crystal  symmetry  method  remark  result
AlInY₃  Cmcm  r²SCAN  metallic, and in good metals electrons carry most of the heat  Pugh's ratio B/G 1.69; speed of longitudinal sound waves 4.51 km/s; vt 2.60 km/s; average sound velocity 2.88 km/s; θD 287 K; minimum phonon thermal conductivity 0.60 W/mK
BiLa₄PSe₂  P2/m  r2SCAN+rVV10  -  absorptive part of the interband relative permittivity at 0.5 eV 11; absorptive part of the interband relative permittivity at 0.75 eV 8.0; absorptive part of the interband relative permittivity at 1 eV 3.8; absorptive part of the interband relative permittivity at 1.25 eV 1.9; absorptive part of the interband relative permittivity at 1.5 eV 1.4; absorptive part of the interband relative permittivity at 2 eV 3.8
NaUSiO5  C2/c  r2SCAN+U  -  formation enthalpy -3.13 eV/atom
GeSb₆Ti₁₀  P3̄1m  r²SCAN  -  Ti 3d orbital occupancy per atom 3.1; EF-referenced center of mass of the occupied Ti 3d partial DOS -1.75 eV; Ge 4s orbital occupancy per atom 1.4; EF-referenced center of mass of the occupied Ge 4s partial DOS -9.11 eV; Ge 4p orbital occupancy per atom 3.1; EF-referenced center of mass of the occupied Ge 4p partial DOS -3.08 eV
BaPd2Sn5  Immm  r²SCAN  -  formation enthalpy -0.43 eV/atom
Ca2PdGe3  Fmmm  r²SCAN  -  formation enthalpy -0.73 eV/atom
Br₈CdCs₃Tl₃  R3̄m  r2SCAN+rVV10  -  computed minimum vertical band gap in the presence of SOC 3.32 eV
Ga₄InLa₂Pd₃  P4̄m2  r²SCAN  -  formation enthalpy -0.81 eV/atom